Simulation summary

According to r2SCAN+rVV10 with HSE06 band edges, a cubic TiIr$_{3}$ (100)/cubic ZnS (100) stack, lattice match 2 (remark: this method failed a lab check: a barrier's change between two metals on one substrate) has a Φ$_{Bn}$ of 1.84 eV and a Φ$_{Bp}$ of 1.56 eV.
According to r2SCAN+rVV10 with HSE06 band edges, the Cu (110)–antimonene monolayer interface (remark: this method failed a lab check: a barrier's change between two contacts, against spectra) has a Φ$_{Bn}$ of 0.632 eV and a Φ$_{Bp}$ of 0.838 eV.
According to r2SCAN+rVV10 with HSE06 band edges, a fcc Cu (100)/cubic SrTiO$_{3}$ (100) stack (remark: this method failed a lab check: a barrier's change between two metals on one substrate) has a Φ$_{Bn}$ of 0.182 eV and a Φ$_{Bp}$ of 3.15 eV.
According to r2SCAN+rVV10 with HSE06 band edges, an orthorhombic TiSi (001)/cubic ZnTe (110) stack (remark: this method failed a lab check: a barrier's change between two metals on one substrate) has a Φ$_{Bn}$ of 1.04 eV and a Φ$_{Bp}$ of 0.989 eV.
At the r2SCAN+rVV10 with HSE06 band edges level, a monoclinic TaAs$_{2}$ (20$\bar{1}$)/B3 BeTe (110) stack (remark: this method failed a lab check: a barrier's change between two metals on one substrate) shows a Φ$_{Bn}$ of 1.42 eV and a Φ$_{Bp}$ of 0.962 eV.
At the r2SCAN+rVV10 with HSE06 band edges level, a film of Cr (110) on AlF$_{3}$ (11$\bar{2}$0) (rhombohedral trifluoride structure) shows a Φ$_{Bn}$ of 3.33 eV.
At the r2SCAN+rVV10 with HSE06 band edges level, monolayer WSi2N4 on TiSe2 (remark: this method failed a lab check: a barrier's change between two contacts, against spectra) shows a Φ$_{Bn}$ of 2.29 eV and a Φ$_{Bp}$ of 0.399 eV.
At the r2SCAN+rVV10 with HSE06 band edges level, an orthorhombic Hf$_{3}$AlN (001)/hexagonal AlN (10$\bar{1}$0) stack (remark: this method failed a lab check: a barrier's change between two metals on one substrate) shows a Φ$_{Bn}$ of 2.42 eV and a Φ$_{Bp}$ of 3.23 eV.
According to r2SCAN+rVV10 with HSE06 band edges, a fcc Cu (110)/orthorhombic MoO$_{3}$ (100) stack (remark: this method failed a lab check: a barrier's change between two metals on one substrate) has a Φ$_{Bn}$ of 0.265 eV and a Φ$_{Bp}$ of 2.94 eV.
At the r2SCAN+rVV10 with HSE06 band edges level, Ti(0001) on LaScO3(100) (orthorhombic perovskite structure) shows a Φ$_{Bn}$ of 1.15 eV.
According to r2SCAN+rVV10 with HSE06 band edges, Fm-3m Pt(100) on P4/nmm LaSF(001) (remark: this method failed a lab check: a barrier's change between two metals on one substrate) has a Φ$_{Bn}$ of 0.0236 eV and a Φ$_{Bp}$ of 2.33 eV.
According to r2SCAN+rVV10 with HSE06 band edges, a cubic Ir (110)/tetragonal Sr$_{3}$Ti$_{2}$O$_{7}$ (001) stack, lattice match 2 (remark: this method failed a lab check: a barrier's change between two metals on one substrate) has a Φ$_{Bn}$ of 0.474 eV and a Φ$_{Bp}$ of 2.98 eV.